TASK predicts that Sn on Zn's site near the interface of amorphous Al2O3 on amorphous InGaZn4O7 (0.3 Å into the amorphous Al2O3 from interface 2, at a site bonded to 3 O) (remark: one site in one model; the same calculation in HSE06 missed its lab check) has an effective correlation energy U (charge +1) of -0.16 eV. PBEsol predicts that the band of the antisymmetric C-H stretch of CH3 bonded to N (3 modes per cell) at the reacting site after the step O-H* + Hf(NMe2)4 → O-Hf(NMe2)3* + HNMe2 on MgO(111) bearing 13.1 bridging OH per nm² (0.9 nm² per periodic cell) (remark: the product may have lower forms) has a mean length of the stretching bonds of 1.106 Å. LAK on r2SCAN geometries gives an O atom (bonded to 2 Ga and 1 Zn; 2.88 Å from the defect) at an O vacancy (charge 0; the missing O was bonded to 3 Ga; nearest metals Ga at 1.5 Å, Ga at 1.6 Å, Ga at 2.1 Å, Ga at 3.6 Å and Ga at 3.7 Å) in non-crystalline Ga-Zn oxide of metal composition Ga:Zn = 5:1 (remark: such values missed their lab check; a learned potential made the glass) a quadrupole coupling C_Q of ¹⁷O of 5.28 MHz. PBEsol at r2SCAN's lattice predicts that a complex of N at the O position and Ca at the Zr position (N_O–Ca_Zr) in m-zirconium dioxide (charge +1, at a 3-fold site of O, C1 symmetry, local vibrational mode: the only one, mainly a stretch of O-N) (remark: its lab check passed, but had no case like this) has a harmonic wavenumber of 1407 cm-1. r2SCAN+rVV10 gives the reaction Ga(C2H5)3(g) → Ga(C2H5)2* + C2H5* (dissociative adsorption; Ga(C2H5)2 goes to the P atom and C2H5 to the Ga atom) at two bonded surface atoms (bare Ga and bare P) on clean (110) surface of GaP (A_cell = 1.25 nm²) (remark: this method missed its lab check on barriers; no saddle was found; the barrier from the intact adsorbed state is unknown) an activation barrier (from the start of the path) of 0.00 eV. HSE06 gives a complex of a missing Si atom and P at the Si position (V_Si–P_Si) in 3C-silicon carbide (lowest-energy configuration for each charge state) (remark: not checked against measurements) a change in formation energy at a hydrostatic volume change of -1.5% (charge -1, Fermi level at the valence band top) of -12 meV, a change in formation energy at a hydrostatic volume change of +1.5% (charge -1, Fermi level at the valence band top) of -2 meV, a change in formation energy at -2% biaxial strain in the (001) plane in the most favourable orientation (charge -1, Fermi level at the valence band top) of -218 meV, a change in formation energy at +2% biaxial strain in the (001) plane in the most favourable orientation (charge -1, Fermi level at the valence band top) of -280 meV, a change in formation energy at -1% strain under uniaxial stress along [110] in the most favourable orientation (charge -1, Fermi level at the valence band top) of -111 meV and a change in formation energy at +1% strain under uniaxial stress along [110] in the most favourable orientation (charge -1, Fermi level at the valence band top) of -99 meV. r2SCAN ΔSCF on r2SCAN+rVV10 geometries predicts that a surface Ru atom (bonded to O and 9 Ru, and to Mo of the adsorbate; 1.3 Å below the adsorbate-free surface's top heavy atom) beside intact adsorbed Mo(NtBu)2(NMe2)2 on O(2×2)/Ru(0001) surface with hcp-site O at 1/4 ML coverage (surface concentration Γ = 0.57 nm⁻²) (remark: its lab check passed, but had no case like this) has a core-level Ru 3d5/2 binding energy (from the Fermi level, calibrated to one measured line) of 279.76 eV, a core-level Ru 3d5/2 binding-energy shift (relative to the substrate's own line) of -0.24 eV, an initial-state part of the Ru 3d5/2 shift (relative to the substrate's own line) of -0.26 eV and a final-state (screening) part of the Ru 3d5/2 shift (relative to the substrate's own line) of 0.02 eV. r2SCAN on r2SCAN+rVV10 geometries predicts that an O atom (in C5H7O2; bonded to C, and to 3 W of the surface) of the adsorbed product of the step Cu(acac)2 → Cu(acac)* + acac* on bare W(110) (coverage 0.88 per nm²) (remark: the product may have lower forms) has a Bader charge of O (ground state) of -1.17 e, a Bader charge of O (with the core hole, counting its charge) of -0.77 e and an adsorbate's gain of Bader electrons with the core hole (which overstates the charge transfer) of 0.75. HSE06 on r2SCAN geometries gives a single Ni impurity atom in glassy SiOₓ with x = 1.5 (mean over the most stable site of each cell) (remark: not checked against measurements; the glass is a bond-switching model; this method may prefer other sites; inside a band) a transition level above valence band (+2/+1) of -0.08 eV. r2SCAN-D4//ωB97X-D3(BJ) predicts that the gas-phase protolysis Rh(MeCp)(chd) + N2H4 → Rh(NH2NH)(chd) + MeCpH (MeCpH: 1-methylcyclopentadiene, chd: 1,3-cyclohexadiene) (remark: the same calculation in ωB97M-V missed its lab check on transition metals' reaction enthalpies) has a reaction enthalpy at 298 K of 134.0 kJ/mol. r2SCAN gives O-deficient site (V_O) with 2 F added, close to the a-HfO₂/a-SiO₂ interface (2.7 angstroms inside the HfO₂ (amorphous) from interface 1) (remark: one site in one model; includes a wider rearrangement of the stack; a lower structure may be missing; not checked against measurements) a binding energy (positive if bound) relative to 2 separate atoms of interstitial F 4.7 Å into the amorphous HfO2 (Fermi level at the VBM of amorphous HfO2) of 2.52 eV and a binding energy (positive if bound) relative to 2 separate atoms of interstitial F 4.7 Å into the amorphous HfO2 (Fermi level at mid-gap of amorphous HfO2) of 1.96 eV. rev-vdW-DF2//r2SCAN+rVV10 gives the reaction OH* + EtOH → OEt* + H2O (surface group's replacement) on hydroxylated rutile SnO₂ (110) surface with terminal and bridging OH densities of 4.7 and 4.7 nm⁻² respectively (in-plane supercell area 1.29 nm²) (remark: not checked against measurements; sensitive to the slab's thickness) an adsorption energy before reaction (negative if bound) of -0.70 eV, a reaction energy (from the separated reactants to the separated products) of 0.07 eV, a reaction energy (from the separated reactants to the separated products, at the best site found) of -0.05 eV, a reaction energy (from the separated reactants to the adsorbed products, before desorption) of -0.45 eV and a desorption energy of the gaseous product of 0.52 eV. optB86b-vdW on r2SCAN geometries gives vacancy-assisted Au migration in hexagonal MoC (molybdenum monocarbide) (P-6m2) (substituting for C, as a complex with a vacant C site) (remark: not checked against measurements; the host rearranges differently round the pair and the lone vacancy) a solute-vacancy binding energy (positive if they attract) of 0.84 eV. r2SCAN+rVV10 gives wurtzite Al₀.₇₅Sc₀.₂₅N doped with Hf (6.25% of cation sites), charge-compensated by cation vacancies (2.08% of cation sites) ((0001) epitaxial film, biaxial strain of +1%, alloy modelled by one Al₃₂Sc₁₂Hf₃N₄₈ SQS, spatially uniform P reversal passing through hexagonal BN-like layers) a volume per cation site (at the transition state) of 21.04 Å³, a c/a ratio (at the transition state) of 1.345 and a calculated band gap (at the transition state) of 2.0 eV. rev-vdW-DF2 gives the reaction Si3H8* → SiH3SiHSiH3* + H* on Co/Si-terminated CoSi(100) precovered with 0.6 iPr-dad per nm² (1.56 nm² cell, iPr-dad: 1,4-diisopropyl-1,4-diazabutadiene) a Si-H distance in the transition state (breaking bond) of 2.78 Å, a magnitude of the transition state's imaginary frequency (rigid slab) of 483 cm-1, a net Bader charge on the adsorbate in the transition state of -0.24 e and a zero-point correction to the forward barrier of -0.07 eV. ωB97M-V/SMD//B3LYP-D4 predicts that the aqueous cleavage of the In-As bond of In(OH)2(H2O)-AsH2 (a cluster model of InAs) by water (2 further explicit waters, in pure water, hydrolysis) (remark: this method missed its lab check; includes the metal's uptake of water; the metal may hold too few waters) has an electronic energy of the reactant complex relative to the separated reactants of -63.5 kJ/mol, an electronic energy of the first transition state relative to the separated reactants (3 H transfers) of 52.1 kJ/mol, an electronic energy of the intermediate relative to the separated reactants (with the bond whole and no new group other than water on the metal) of -7.6 kJ/mol, an electronic energy of the second transition state relative to the separated reactants (In-As breaks) of 6.8 kJ/mol and an electronic energy of the product complex relative to the separated reactants of -1.6 kJ/mol.